Task: estimate the r²SCAN+D3(BJ) result for AuAlF₄ (space group Cmmm).
Answer: enthalpy of formation -2.6 eV per atom